Simulation summary

Pca2₁ Hf$_{0.5}$Zr$_{0.5}$O$_{2}$ with Sr on 6.25% and Ta on 12.5% of the cation sites, zero external stress, single Hf$_{13}$Zr$_{13}$Ta$_{4}$Sr$_{2}$O$_{64}$ SQS cell, concerted ferroelectric switching via tetragonal geometry by HSE06 on r²SCAN+rVV10 geometries → calculated VBM–CBM gap (at the transition state) 5.24 eV
the reaction AlBr* → Al* + Br* on Al-terminated D023-ZrAl3(110) by optB88-vdW//rev-vdW-DF2 (remark: this method puts whole depositions too far uphill) → surface reaction energy ΔE, each adsorbate in its own cell -0.37 eV
α-cristobalite SiO2(101) with 4.9 single silanols per nm², C atom (in C9H24N3O3Zr; bonded to H, N, C and O) of the adsorbed product of the step O-Zr(NEtMe)3* + O3 → O-Zr(NEtMe)2(NMeCHMe-OOOH)* (earlier: Zr(NEtMe)4 binds at O-H and loses NEtMe as HNEtMe), coverage 0.61 per nm² by PBEsol ΔSCF on r²SCAN+rVV10 geometries (remark: not checked against measurements; the product may have lower forms) → C 1s core-electron binding-energy shift referenced to the C with 2 H, N and C neighbours in gas-phase TEMAZr 1.12 eV
intermetallic PtAl$_{2}$ (space group Fm-3m), CaF2-type, tensile loading along [111] at a fixed hydrostatic tensile stress of 2 GPa, remaining stresses relaxed, σ and ε referenced to the hydrostatic state by RPBE (remark: past the first instability in r2SCAN) → tensile stress (true) at 32.5% extension 13.3 GPa, tensile stress (true) at 35% extension 13.0 GPa
Mo(110) with 0.5 ML O in threefold hollows, (2×1), band of the symmetric N-C stretch of CH3 bonded to N (one mode per cell) at the reacting site after the step SiMe3(NMe2) → SiMe3* + NMe2*, 1.1 nm² per periodic cell by r²SCAN+rVV10 (remark: not checked against measurements; the product may have lower forms) → per-cell infrared absorption intensity for light polarized normal to the surface 13 km/mol
(001)-oriented polar orthorhombic Hf$_{0.5}$Zr$_{0.5}$O$_{2}$ (space group Pca2_1) between short-circuited titanium-terminated TiN(111) electrodes, thickness 8 cation planes, ordered alloy, NaCl-type TiN strained to the film, abrupt single-domain model, cubic fluorite as the polarization reference, top interface with 1/2 additional O per outermost cation, polarization up (toward the top) by TASK on r²SCAN+rVV10 geometries (remark: not checked against measurements; electrons in the film probably pin an interface's barrier; the reference film became distorted at an interface) → electron barrier shift ΔΦ$_{e}$ at the upper interface (nonstoichiometric minus stoichiometric) 0.04 eV
O_i in a-In-Ga-Zn-O (In:Ga:Zn = 5:1:3), E$_{F}$ − E$_{CBM}$ = 0, Δμ = 0 with respect to ½O$_{2}$ by DD-PBE0 (remark: a learned potential made the glass; not checked against measurements, and a related check on crystals missed) → σ of the defect formation energy E^f over all sampled sites for q = -2 0.38 eV
fluorinated monoclinic HfO2(001), with 7.6 bridging F per nm², then modified (added HF: 0.9 per nm²), recoil ejection of F from the surface, PKA: outermost F with 1 F–Hf bond to the surface, direction: outward normal, cell: 1.06 nm², temperature: 0 K by r²SCAN molecular dynamics (remark: not checked against measurements; the fragment may still share charge with the slab where its flight was stopped; from the kinematics of one elastic head-on hit from behind, so not a sputtering threshold) → minimum He ion energy needed to transfer the threshold recoil energy 14.0 eV, minimum Ne ion energy needed to transfer the threshold recoil energy 8.03 eV, minimum Ar ion energy needed to transfer the threshold recoil energy 9.18 eV, minimum Kr ion energy needed to transfer the threshold recoil energy 13.3 eV, minimum Xe ion energy needed to transfer the threshold recoil energy 18.2 eV, minimum electron kinetic energy needed to reach the recoil threshold 65.3 keV
interstitial H near the interface of HfO2/SiO2 on Si(110), 1.8 Å into the amorphous SiO2 from interface 1, the upper (110) face of Si against SiO2, bonded to 1 O at charge +1, bonded to 1 Hf + 1 Si at charge -1 by HISS (remark: one site in one model; its depth differs with its charge; the same calculation in HSE06 missed its lab check) → trap energy E$_{T}$ − E$_{V}$ for the +1/-1 transition, referenced to the Si valence band 0.92 eV
thermal ALD of NiSi on Ni/Si-terminated NiSi(010) (axes b < a < c) from Ni(iPr-amd)2, then SiH4, doses: 10 Pa for 2 s then 100 Pa for 10 s, with 5 s purges, iPr-amd: N,N'-diisopropylacetamidinate by a mean-field microkinetic model on optB88-vdW//rev-vdW-DF2 (worse than guessing on published processes) (remark: this model missed its lab check; growth from the precursor alone may be false; the precursor already loosens a ligand as it lands; the model has no sink for the precursor's carbon, so any that stays limits growth; saturation is unsure, as dense layers rebuild the surface; no growth of NiSi, with solid Si3N4 favoured; that may be false, as this functional puts deposition too far uphill) → net growth per cycle (GPC) of Ni at 100 °C 0.00 atoms/nm², net growth per cycle (GPC) of Si at 100 °C 0.00 atoms/nm², net growth per cycle (GPC) of Ni at 400 °C 0.00 atoms/nm², net growth per cycle (GPC) of Si at 400 °C 0.00 atoms/nm²
hydrogen-terminated silicon (110) with one Si-H bond per top-layer atom, etch step Br2(g) → Br (held as an anion, near the surface but with no covalent bond to it) + Br (on a further Si and its neighbour Si), with the surface's Si-Si parted (the first reaction of Br2 near the Si-Si chain bond of (*Si)(*SiH)2SiBr), A$_{cell}$ = 1.25 nm² by HSE06-D3(BJ)//r²SCAN+rVV10 with a ωB97M-V cluster correction (remark: not checked against measurements) → adsorption energy ΔE$_{ads}$ of the unreacted species (more negative = more strongly bound) -0.33 eV, ΔE (separated reactants → product) 0.37 eV
cobalt silicide (CoSi$_{2}$) (space group Fm-3m), oxygen at an interstitial site, displacing one Co atom from its lattice site by PBEsol (remark: not checked against measurements) → ΔE$_{f}$ relative to the most stable O site (Co-rich limit set by E$_{f}$ = 0 for a native defect) 0.00 eV, ΔE$_{f}$ relative to the most stable O site (Si-rich limit set by E$_{f}$ = 0 for a native defect) 0.66 eV, formation energy above that of the most favorable O site, for chemical potentials at the middle of their allowed range 0.23 eV
H$_{3}$O⁺-mediated In–O bond hydrolysis in In(OH)F(H$_{2}$O)–OIn(OH)$_{2}$(H$_{2}$O) (In$_{2}$O$_{3}$ cluster model) in aqueous solution, reactants plus 3 explicit H2O, etchant conc. 1 M, hydrolysis route by PBE0-D3(BJ)/SMD//B3LYP-D4 (remark: this method missed its lab check; includes the metal's uptake of water; the metal may hold too few waters; forms with a further bridge, which can be much lower, were left out) → Gibbs free energy of activation for In–O bond cleavage at 25 °C relative to the separated reactants -39.0 kJ mol⁻¹, Gibbs free energy of the product complex relative to the separated reactants at 25 °C -58.7 kJ mol⁻¹
a-InZnO (In:Zn = 1:3), Zn atom (bonded to 4 O; 2.70 Å from the defect) at interstitial H (charge -1; as a hydroxyl; nearest metals Zn at 2.4 Å, Zn at 2.7 Å, Zn at 2.7 Å, In at 2.8 Å and In at 2.9 Å) by r²SCAN (remark: such values missed their lab check; a learned potential made the glass; it may ionize in a larger cell; metals trap two of the electrons, and in HSE06 such forms are almost never as stable as charge +1; includes a lasting rearrangement of the glass) → nuclear quadrupole coupling constant C_Q of ⁶⁷Zn -12.2 MHz, η (EFG) 0.41
N2H4* → 2 NH2* on Cp-precovered Rh(111) (1.3 Cp/nm²), cell cross-section 1.57 nm^2 by harmonic transition-state theory on optB88-vdW//rev-vdW-DF2 (remark: the same calculation in rev-vdW-DF2 missed its lab check on clean surfaces' barriers) → lg(k$_{fwd}$/s⁻¹) at 200 °C 11.0, lg(k$_{fwd}$/s⁻¹) at 300 °C 11.4, lg(k$_{fwd}$/s⁻¹) at 400 °C 11.7, base-10 logarithm of the per-site reverse rate constant in s⁻¹ at 300 °C and unit coverages -1.6
the reaction Ir(acac)(CO)2* → Ir(CH3C(O)CC(CH3)O)(CO)2* + H* on Ir(211) precovered with 7.7 CO per nm², 1.82 nm² cell, acac: acetylacetonate by r²SCAN+rVV10//rev-vdW-DF2 (remark: the same calculation in rev-vdW-DF2 missed its lab check on clean surfaces' barriers; the barrier may be far too high, as the path may not begin at the reactant's lowest pose) → E$_{TS}$ − E(gas-phase reactant) -1.98 eV, coverage-induced shift of the transition-state energy from its clean-surface value, both relative to the gas phase 2.01 eV
reaction Ti(CH3)Cl3* → Ti(CH2)Cl3* + H* on Al-terminated γ-TiAl(110) precovered with 8.8 Cl per nm², slab cell with a surface area of 1.37 nm² by r²SCAN+rVV10//rev-vdW-DF2 (remark: the same calculation in rev-vdW-DF2 missed its lab check on clean surfaces' barriers; the layer has a lower arrangement that the search missed; the surface itself rearranges; counts from the reactant's rearranged layer; the search may have missed a lower arrangement of the layer; may include a further rebuilding of the surface; the layer is metastable; the slab's lower magnetic state isn't used) → E$_{TS}$ − E(gas-phase reactant) 0.84 eV
substitutional C on the Si site near the interface of SiO$_{2}$ on the polar faces of 4H-SiC, model 3, 0.8 Å into the 4H-SiC from interface 1, the Si face, (0001), of 4H-SiC against SiO2, at a site bonded to 3 C + 1 O, Fermi level at the VBM of 4H-SiC, against graphite and Si by r²SCAN (remark: one site in one model; its rebonding leaves an atom further out short of a bond; not checked against measurements) → E$_{f}$ (q = +2) 5.99 eV
8-formula-unit KTaO$_{3}$ perovskite supercell with 1 Nb substituted for Ta, space group R3m, zero stress, pseudocubic axes with a ≤ b ≤ c by r²SCAN+rVV10 (remark: not checked against measurements; functionals disagree on whether it's polar; the soft mode is very sensitive to the pseudopotentials; the cell is polar, so this may be a frozen ferroelectric's response; includes local shifts around the defects) → P$_{ionic}$ from formal oxidation states 4.0 μC cm⁻²
a-InZnO (In:Zn = 1:5), O atom (neighbours Zn at 1.96 Å (which has 4 O), Zn at 2.01 Å (4 O), Zn at 2.04 Å (4 O), In at 2.17 Å (3 O); 2.91 Å from the defect) at an O vacancy (charge 0; the missing O was bonded to 2 In and 2 Zn; nearest metals In at 1.7 Å, Zn at 1.9 Å, Zn at 2.1 Å, In at 2.9 Å and Zn at 3.2 Å) by LAK on r²SCAN geometries (remark: such values missed their lab check; a learned potential made the glass; it may ionize in a larger cell) → C_Q (e²qQ/h) of ¹⁷O -0.86 MHz, η (EFG) 0.42
amorphous 2:3:1 indium-gallium-zinc oxide, O atom (bonded to 1 In and 2 Ga; 3.51 Å from the defect) at an O vacancy (charge +2; the missing O was bonded to 4 In; nearest metals In at 2.2 Å, In at 2.4 Å, In at 2.6 Å, Ga at 2.7 Å and In at 2.8 Å) by HSE06 on r²SCAN geometries (remark: such values missed their lab check; a learned potential made the glass; the sign means little, as η is near 1) → C_Q (e²qQ/h) of ¹⁷O 4.31 MHz
Nb (space group Im-3m), Ti on Nb's site, 108-site supercell by r²SCAN → Ti site moment, m(Ti) 0.00 μB
cubic O$_{3}$Y$_{2}$ (space group Ia-3), aluminum substituting for yttrium next to zirconium substituting for yttrium, charge +1, C1 symmetry, local vibrational mode: the 2nd highest of 2 found about its light atoms, mostly of atoms other than the defect's Al by PBEsol at r²SCAN's lattice (remark: its lab check passed, but had no case like this; the structure may be metastable in r2SCAN) → mode frequency (harmonic) 626 cm⁻¹
clean α-Al$_{2}$O$_{3}$(1-102) surface, ordered monolayer of the sulfonic acid C12H26O3S (R-SO3H → RSO3* + H*, R = dodecyl, H* on a surface anion), packing density 4.11 molecules/nm², 1 per supercell by rev-vdW-DF2 (remark: this kind of calculation missed its lab check) → SAM thickness (uncoated surface's top atom to molecules' top atom, H atoms excluded) 14.0 angstrom